Computed values

an adlayer of CN on Co/Si-terminated CoSi(100) (1.17 nm² cell) was studied in r2SCAN+rVV10//rev-vdW-DF2 (remark: not checked against measurements; the surface itself rearranges; at best metastable in rev-vdW-DF2; the slab's lower magnetic state isn't used), where its ΔEf per adsorbate at θ = 12.8 nm⁻² (ref. CH4(g), NH3(g), H2(g)) equals 3.41 eV.

Within ωB97M(2)//PBE0-D3(BJ), the gas-phase reaction BiI3 + NH3 → BiI2(NH2) + HI (remark: not checked against measurements) is found to have a ΔH_rxn at 298 K of 118.5 kJ mol⁻¹.

Within rev-vdW-DF2, Al(N(CH3)2)2* + TaBr5* → Al(N(CH3)2)2Br* + TaBr4* on the Al-terminated Al3Ta(110) surface (remark: this method missed its lab check; only an estimate, as no saddle converged; further bonds break past the saddle) is found to have a reaction barrier referenced to the separately adsorbed reactants of 0.11 eV.

gaseous Sc(NH2)2 (name: diamidoscandium) was studied in PBE0-D3(BJ)//ωB97X-D3(BJ) (remark: not checked against measurements), where its VIE equals 5.85 eV, its adiabatic ionization energy (AIE) equals 5.74 eV, its EA_vert equals 0.49 eV, its adiabatic electron affinity Eea equals 0.55 eV and its vertical detachment energy (VDE) of the anion equals 0.54 eV.

A Ga atom (neighbours O at 1.83, 1.83, 1.90 and 1.93 Å; nearest metal Ga at 2.82 Å; 3.17 Å from the defect) at interstitial H (charge +1; as a hydroxyl; nearest metals Ga at 2.5 Å, Ga at 2.5 Å, Ga at 2.7 Å, Ga at 2.8 Å and Ga at 3.1 Å) in amorphous In-Ga oxide (In:Ga = 1:5) was studied in r2SCAN (remark: such values missed their lab check; a learned potential made the glass), where its nuclear quadrupole coupling constant C_Q of ⁷¹Ga equals 22.7 MHz and its asymmetry parameter of the nuclear quadrupole interaction equals 0.35.

The reaction Ru(tmm)(CO)3 → Ru(tmm)(CO)2* + CO (Ru(tmm)(CO)3 = tricarbonyl(trimethylenemethane)ruthenium) at a full inhibitor layer of bis(dimethylamino)dimethylsilane (bound by SiMe2(NMe2)2 + H* → SiC4H12N* + C2H7N; 2.0 per nm²) on a-TiO2 (4.1 OH/nm²) (1.46 nm² periodic slab, gas held at 10 Pa) was studied in transition-state theory on HSE06-D3(BJ)//r2SCAN+rVV10 (remark: not checked against measurements; one patch of a glass that a learned potential made; with estimated vibrations), where its Arrhenius activation energy Ea with the adsorbed state as initial state, T = 250 °C equals 2.04 eV, its log10 k_fwd (k_fwd in s⁻¹, adsorbed reactant) at 250 °C equals -6.9, its log10 of the rate constant of the reverse reaction in s⁻¹ at 250 °C equals 9.8, its −kB d ln k_des/d(1/T) of the gaseous product at 250 °C equals 0.17 eV, its 250 °C desorption rate constant of the gaseous product, as log10(k/s⁻¹) equals 12.7 and its log10 of the reactive uptake coefficient at 250 °C equals -19.1.

EtNH2 adsorbed on α-cristobalite SiO2(101) with 4.9 single silanols per nm² (coverage 0.61 per nm², intact) was studied in r2SCAN+rVV10, where its d_min(H···N) for O-H···N hydrogen bonds donated by the surface equals 1.53 Å and its largest change in C-N bond length on adsorption equals 0.014 Å.

Within PBE0-D3(BJ)//ωB97X-D3(BJ), the gas-phase ion-pair formation e⁻ + SbFBr → SbBr⁺ + F⁻ + e⁻ (remark: not checked against measurements) is found to have a thermochemical threshold at 0 K of 9.24 eV.

the polar Pca2₁ phase of ZrO2 with 3.12 cat.% Mg and compensating vacancies on 1.56% of O sites (ε = +3% (biaxial), (001) film, Zr31MgO63 SQS supercell, uniform P reversal, oxygen moving across the cation planes via a Pbcm structure) was studied in HSE06 on r2SCAN+rVV10 geometries (remark: not checked against measurements), where its ΔEsw (switching barrier) equals 186.4 meV per formula unit.

A Gd substitutional (Gd_Si) in Si (charge state +1, Gd relaxed off-center) was studied in r2SCAN, where its smallest eigenvalue of the on-site force-constant matrix of Gd equals 4.2 eV/Å², its on-site IFC of Gd (intermediate axis) equals 7.6 eV/Å² and its largest eigenvalue of the on-site force-constant matrix of Gd equals 14.5 eV/Å².

The reaction [C4H10N]* + MoCl5 → Cl* + [C4H10N]MoCl4 at a full inhibitor layer of butylamine (bound by BuNH2 → C4H10N* + ½ H2; 5.6 per nm²) on bare TiN(100) (1.78 nm² cell, gas at 10 Pa) was studied in transition-state theory on rev-vdW-DF2//r2SCAN+rVV10 (remark: not checked against measurements; from a constrained structure, not a true saddle; the top may be a constrained point on the way into the layer; with estimated vibrations), where its log10 of the reactive uptake coefficient at 400 °C equals -4.3.

the gas-phase dissociative electron attachment e⁻ + MoO2Cl2(NHMe2) → MoO2Cl(NHMe2)⁻ + Cl was studied in PBE0-D3(BJ)//ωB97X-D3(BJ) (remark: not checked against measurements), where its thermochemical threshold at 0 K equals 2.23 eV.